Simulation summary

| Crystal | Space group | Method | Volume [Å3/atom] |
|---|---|---|---|
| U<sub>2</sub>ZnGa<sub>3</sub> | P6<sub>3</sub>/mmc | r²SCAN | 19.1 |